Computed values

1. Au7Sb [C2/m]: r²SCAN average imaginary part of the interband relative permittivity (800–2500 nm) 52
2. MgHgS2 [Cm]: r²SCAN average volume per atom 24.3 Å³/atom
3. Y2Pt6CuB [R-3m]: r²SCAN yttrium 4d occupation number per atom 1.9, yttrium 4d band centre (filled states only, Fermi level at zero) -3.10 eV, platinum 5d occupation number per atom 9.0, platinum 5d band centre (filled states only, Fermi level at zero) -3.33 eV, copper 3d occupation number per atom 9.7, copper 3d band centre (filled states only, Fermi level at zero) -2.62 eV
4. La6Zn23Ge [Fm-3m]: r²SCAN lanthanum 5d occupation number per atom 3.1, lanthanum 5d band centre (filled states only, Fermi level at zero) -1.93 eV, lanthanum 4f occupation number per atom 0.2, lanthanum 4f band centre (filled states only, Fermi level at zero) -1.36 eV, zinc 3d occupation number per atom 10, zinc 3d band centre (filled states only, Fermi level at zero) -7.43 eV
5. Mg8Pd [I4/mmm]: r²SCAN resistivity–mean free path product along the worst axis 16.2 ×10⁻¹⁶ Ω m²
6. Ba2MgAg3Bi4 [P-4m2]: r²SCAN+rVV10 ε″ (interband, 0.5 eV) 17, ε″ (interband, 0.75 eV) 11, ε″ (interband, 1 eV) 8.6, ε″ (interband, 1.25 eV) 6.1, ε″ (interband, 1.5 eV) 7.5, ε″ (interband, 2 eV) 17
7. Ti6AuSb2 [P-62m]: r²SCAN EFG Vzz (Sb) 7.84 ×10²¹ V/m², Sb quadrupolar asymmetry parameter ηQ 0.00, magnitude of e²qQ/h at the Sb site 103 MHz, max. NQR freq. (Sb) 30.9 MHz
8. Pd6AuIn [P-6m2]: r²SCAN N(EF) including spin-orbit coupling 1.05 per eV per atom
9. Sr5Zn2Ga [I4/mcm]: r²SCAN elastic tensor component C11 39.6 GPa, elastic tensor component C12 17.4 GPa, elastic tensor component C13 15.5 GPa, elastic tensor component C33 38.4 GPa, elastic tensor component C44 17.4 GPa, elastic tensor component C66 13.2 GPa
10. Sr2Zn2Ga [C2/c]: r²SCAN PDOS(EF) of strontium 4d orbitals per eV per atom of Sr 0.60, PDOS(EF) of zinc 3d orbitals per eV per atom of Zn 0.007, PDOS(EF) of gallium 4s orbitals per eV per atom of Ga 0.030, PDOS(EF) of gallium 4p orbitals per eV per atom of Ga 0.47
11. monoclinic K3Fe(CN)6 [P21/c]: r²SCAN conduction-band density-of-states effective mass 7.4 m₀, NC (300 K) 5.1e+20 cm^-3, energy of the next same-spin conduction band above the lowest conduction band 0.00 eV, separation between the spin-up and spin-down conduction band minima 3.22 eV, mh* 26 m₀, hole DOS mass mdh 11 m₀
12. Na3VSe4 [P-43m]: r²SCAN+rVV10 shifted to the HSE06 gap α at 589 nm (direct transitions only) 0.00 per μm, maximum theoretical PV efficiency for a 0.5-micrometer-thick absorber (direct absorption only) 5.6 %
13. C4H2KN5O6 [P2_1/c]: r²SCAN+rVV10 EFG Vzz (K) -1.64 ×10²¹ V/m², K quadrupolar asymmetry parameter ηQ 0.84, magnitude of e²qQ/h at the K site 2.39 MHz, max. NQR freq. (K) 1.33 MHz
14. ordered AuTe0.5Se0.5 [Cm]: r²SCAN+rVV10 ħω_p (intraband, unscreened) 2.30 eV, lowest unscreened intraband plasma energy over electric-field directions 1.29 eV, lowest plasmon frequency 11.44 eV, threshold photon energy ħω_ib for interband absorption 0.79 eV, solar-weighted absorptance of an optically thick sample 53 %, visible light transmittance of a 10 nm film 29 %
15. HfZrFeSi2 [C2/m]: r²SCAN magnitude of e²qQ/h at the Zr site 17.5 MHz, max. NQR freq. (Zr) 4.96 MHz, EFG Vzz (Fe) 2.89 ×10²¹ V/m², Fe quadrupolar asymmetry parameter ηQ 0.60
16. Nb2Ni3Al [P6_3/mmc]: r²SCAN formation enthalpy -0.37 eV atom⁻¹